DFT results

Task: estimate the LAK on r²SCAN geometries result for an In atom (bonded to 6 O at 2.04 to 2.38 Å) in amorphous indium gallium oxide with an atomic In:Ga ratio of 2:1 (melt-quench model no. 8, without defects) (remark: such values missed their lab check, which had only other elements; a learned potential made the glass; the sign means little, as η is near 1).
Answer: ¹¹⁵In quadrupole coupling C_Q (eQV_zz/h) -225 MHz

Task: estimate the LAK on r²SCAN geometries result for an In atom (bonded to 6 O; 4.00 Å from the defect) at interstitial H (charge -1; as H on metal; nearest metals In at 1.8 Å, In at 2.2 Å, In at 2.8 Å, In at 3.0 Å and In at 3.3 Å) in amorphous indium zinc oxide with an atomic In:Zn ratio of 5:1 (remark: such values missed their lab check, which had only other elements; a learned potential made the glass; the structure isn't a minimum in HSE06; usually not the lowest form at this charge).
Answer: ¹¹⁵In quadrupole coupling C_Q (eQV_zz/h) -263 MHz

Q: What does r²SCAN with semicore states give for an In atom (bonded to 6 O at 2.08 to 2.42 Å) in amorphous In-Zn oxide (In:Zn = 2:1) (defect-free, quenched sample 5) (remark: such values missed their lab check, which had only other elements; a learned potential made the glass)?
A: The ¹¹⁵In quadrupole coupling C_Q (eQV_zz/h) is -171 MHz.

Task: estimate the HSE06 on r²SCAN geometries result for an In atom (neighbours O at 2.02, 2.07, 2.28, 2.28, 2.32 and 2.56 Å; nearest metal In at 3.07 Å; 3.96 Å from the defect) at an O vacancy (charge +2; the missing O was bonded to 1 In and 3 Ga; nearest metals Ga at 1.8 Å, Ga at 2.3 Å, In at 2.8 Å, Ga at 3.2 Å and Ga at 3.5 Å) in amorphous indium gallium oxide with an atomic In:Ga ratio of 1:2 (remark: such values missed their lab check, which had only other elements; a learned potential made the glass).
Answer: ¹¹⁵In quadrupole coupling C_Q (eQV_zz/h) -438 MHz and quadrupolar asymmetry 0.20